First-principles data

When Cd3Mg3SSe5 (#156) is calculated with vdW-DF-cx, the CBM effective mass is 0.14 m_0.

When Ba2TlPCl2 (#187) (uniaxial [1-100] strain of -2.25%, laterally clamped) is calculated with r2SCAN, the theoretical electronic band gap is 0.80 eV.